Simulation summary

r2SCAN with spin-orbit coupling gives Mg2AsN3 in Cc a valence-band-edge spin splitting calculated with r²SCAN of 0.000 meV, a valence-band-edge Rashba constant calculated with r²SCAN of 0.01 eV Å, a r2SCAN spin splitting at the conduction band minimum of 0.000 meV, an α_R (CBM, r2SCAN) of 0.03 eV Å and a valley splitting energy at the top of the valence band with the r2SCAN meta-GGA of 0.000 meV.